At the r2SCAN level, Cd substituting for Ag in AgAl6 (R-3m) (1 out of 4) shows a substitution energy of 0.44 eV.

At the rVV10 level, a sheet of TaMo2Se6 (Cm) (thickness of 2 layers) shows a cleavage energy of 0.52 J/m².

At the r2SCAN+D3(BJ) level, neutral Cu in an interstitial position in MgSnO2 (Aem2) (supercell of 32 atoms) shows a largest shift of a host atom of 0.459 Å.

At the PBEsol level, Cr substituting for Ag in delafossite silver indium oxide (R-3m) (doped with 25% chromium) (remark: doubtful: the moment doesn't fit the electron count, so bands are partly filled on this k-mesh) shows a net spin moment of the cell of 4.76 μB and a largest spin moment on one atom of 3.273 μB.

At the HSE06 level, the FeCoPdNi (110) surface (P4mm) (7.2 Å slab) shows a density of states within about 0.2 eV of the Fermi level of 0.273 states/eV per atom, a spin polarisation near the Fermi level of -10.81 % and a largest spin moment on one atom of 3.449 μB.

According to r2SCAN, Sc4Cr2MnReC2Si4 (P1) (remark: doubtful) has a theoretical band gap of 0.00 eV.

According to HSE06, As substituting for Ti in δ′-Ti2N (I41/amd) (1 in 20) has a substitution energy of 3.45 eV.

At the HSE06 level, Sn substituting for Ga in In2GaSb3 (C2/m) (1 out of 4) (remark: doubtful) shows a substitution energy of 0.03 eV.

At the PBEsol level, a (100)-oriented surface of Np (neptunium) (P4/nmm) (9.1 Å slab) shows a work function of 3.64 eV.

At the PET-MAD-S 1.6 (machine-learned potential) level, the LaYBiTe (11-20) surface (R3m) (4.5 Å slab) shows a surface energy of 0.79 J/m².

At the r2SCAN level, Pt substituting for Ni in NiC2O4 (nickel oxalate) (P21/c) (1 out of 4) (remark: not the ground state; doubtful: a label or description may not fit the structure that was computed) shows a mean distance from the doped site to its 6 nearest neighbours of 2.253 Å.

According to EAM (force field), Co2PdNi2 (R-3m) has an elastic constant C44 of 49.73 GPa, a Poisson's ratio (Hill average) of 0.340, a longitudinal speed of sound in a polycrystal of 5.036 km/s, a transverse speed of sound in a polycrystal of 2.478 km/s and an elastic Debye temperature of 361.9 K.